{"formula": "Ag2ZnI4", "sg": "I-4", "xc": "HSE06", "calculated bandgap [eV]": 3.2}